First-principles data

According to PBE, CuPt-type Ga2AsSb has an energy of formation of -0.22 eV/atom.
At the PBEsol level, the (110) surface of CdZnO2 (P4/mmm) (6.8 Å film) shows a mean distance to the nearest neighbour of 2.162 Å, a distance between the film's outermost nuclei of 4.739 Å and a shortest distance between two atoms of 2.058 Å.